Computed values

We ran PET-OMat-S (machine-learned potential) on GeSn5N8 (space group I-4) and found that its lowest zone-center optical phonon frequency (negative if imaginary) is 79.29 1/cm.
We ran MACE-MPA-0+D3(BJ) (machine-learned potential) on trigonal Sb2AlP2As (space group P3m1) (remark: doubtful: it relaxed to a cell whose proportions differ from the given one's by over 8%) and found that its lowest zone-center optical phonon frequency (negative if imaginary) is -26.96 1/cm.
We ran GGA-PBE on L10 PtZn (-0.5% (001) biaxial strain) and found that its lowest zone-center optical phonon frequency (negative if imaginary) is 148.1 1/cm.
We ran PET-OMAD-S (machine-learned potential) on monoclinic TaNbO5 (space group Pm) ((001) plane strained biaxially by +2.4%, remaining dimensions unchanged) and found that its lowest zone-center optical phonon frequency (negative if imaginary) is -312.5 1/cm.
We ran MACE-MPA-0 (machine-learned potential) on a sheet of BiInSe3 (+1.5% biaxial strain in its plane) and found that its lowest zone-center optical phonon frequency (negative if imaginary) is 10.93 1/cm.
When orthorhombic ZrNbMn (space group Imma) is calculated with SevenNet-0 (machine-learned potential) (remark: doubtful: it relaxed to a cell whose proportions differ from the given one's by over 8%), the lowest zone-center optical phonon frequency (negative if imaginary) is -38.50 1/cm.
We ran PBE+D3(BJ) on α-tin(II) oxide ((001) plane strained biaxially by +3.6%, remaining dimensions unchanged) and found that its lowest zone-center optical phonon frequency (negative if imaginary) is 98.49 1/cm.
We ran MACE-MPA-0 (machine-learned potential) on orthorhombic CoCu2Al2 (space group Imm2) and found that its lowest zone-center optical phonon frequency (negative if imaginary) is 109.7 1/cm.
We ran SevenNet-0 (machine-learned potential) on trigonal TaCrCN (space group P3m1) and found that its lowest zone-center optical phonon frequency (negative if imaginary) is -64.00 1/cm.
We ran SevenNet-0 (machine-learned potential) on cubic KPtIn (space group F-43m) and found that its lowest zone-center optical phonon frequency (negative if imaginary) is 78.84 1/cm.
When tetragonal ordered Ta0.5Nb0.5Pt3 (space group P4/mmm) is calculated with PET-OMat-S (machine-learned potential), the lowest zone-center optical phonon frequency (negative if imaginary) is 75.45 1/cm.
We ran GGA-PBEsol on SiSe2 (space group I-42d) (on the lattice of SiS2) and found that its lowest zone-center optical phonon frequency (negative if imaginary) is 84.69 1/cm.
We ran GGA-PBEsol on cubic Ba3NSb (space group Pm-3m) (same cell size and shape as Sr3NSb) and found that its lowest zone-center optical phonon frequency (negative if imaginary) is -339.1 1/cm.
We ran PET-OMAD-S (machine-learned potential) on orthorhombic HfTiZr2O8 (space group Immm) and found that its lowest zone-center optical phonon frequency (negative if imaginary) is 55.57 1/cm.
We ran MACE-MPA-0 (machine-learned potential) on half-Heusler ZrPdSn (-1.5% (111) biaxial strain) and found that its lowest zone-center optical phonon frequency (negative if imaginary) is 170.5 1/cm.
We ran MACE-MPA-0 (machine-learned potential) on PbSi5 (space group P3m1) and found that its lowest zone-center optical phonon frequency (negative if imaginary) is 56.22 1/cm.
We ran SevenNet-l3i5 (machine-learned potential) on LaBiGa2O6 (space group I-42m) and found that its lowest zone-center optical phonon frequency (negative if imaginary) is -165.7 1/cm.
When trigonal MnFePtCo9 (space group P3m1) is calculated with PET-OMat-S (machine-learned potential), the lowest zone-center optical phonon frequency (negative if imaginary) is 93.83 1/cm.
When a sheet of WMoSe4 is calculated with GGA-PBE, the lowest zone-center optical phonon frequency (negative if imaginary) is 100.1 1/cm.
We ran r²SCAN on GeSiC2 (space group P3m1) (+3.6% biaxial strain in the (11-20) plane) and found that its lowest zone-center optical phonon frequency (negative if imaginary) is 211.5 1/cm.
We ran GGA-PBE on rhombohedral Sb (space group R-3m) and found that its lowest zone-center optical phonon frequency (negative if imaginary) is 104.6 1/cm.
When orthorhombic ordered Sn0.25Si0.75 (space group Fmm2) is calculated with GGA-PBEsol, the lowest zone-center optical phonon frequency (negative if imaginary) is 88.37 1/cm.
We ran GGA-PBEsol on In2PAs (space group P-4m2) (+2.4% biaxial strain in the (001) plane) and found that its lowest zone-center optical phonon frequency (negative if imaginary) is 54.85 1/cm.
When In4P3Sb (space group Amm2) is calculated with SevenNet-0 (machine-learned potential), the lowest zone-center optical phonon frequency (negative if imaginary) is 45.16 1/cm.
We ran PET-MAD-S 1.6 (machine-learned potential) on chalcopyrite-type zinc tin antimonide and found that its lowest zone-center optical phonon frequency (negative if imaginary) is 57.19 1/cm.
When calcite-type gallium orthoborate is calculated with LDA, the lowest zone-center optical phonon frequency (negative if imaginary) is 221.5 1/cm.
When Heusler MnRu2Si (space group Fm-3m) is calculated with SevenNet-l3i5 (machine-learned potential) (remark: not the ground state), the lowest zone-center optical phonon frequency (negative if imaginary) is 158.1 1/cm.
We ran MACE-MPA-0 (machine-learned potential) on orthorhombic GeSc2Se2Te2 (space group Imm2) and found that its lowest zone-center optical phonon frequency (negative if imaginary) is -51.19 1/cm.
When hexagonal ordered Si0.5Ge0.5 (space group P-6m2) ((10-10) plane strained biaxially by +2.4%, remaining dimensions unchanged) is calculated with CHGNet 0.3.0 (machine-learned potential), the lowest zone-center optical phonon frequency (negative if imaginary) is 34.54 1/cm.
We ran GFN1-xTB (tight binding) on In2Ga2AlP5 (space group R3m) and found that its lowest zone-center optical phonon frequency (negative if imaginary) is 37.14 1/cm.
When orthorhombic Mg2NbO4 (space group Imma) is calculated with MACE-MPA-0 (machine-learned potential), the lowest zone-center optical phonon frequency (negative if imaginary) is -142.8 1/cm.
We ran GGA-PBE on HfPtSi (space group F-43m) (+2% biaxial strain in the (110) plane) and found that its lowest zone-center optical phonon frequency (negative if imaginary) is 165.2 1/cm, its average high-frequency dielectric constant is 16.04 and its directionally averaged long-wavelength refractive index is 4.005.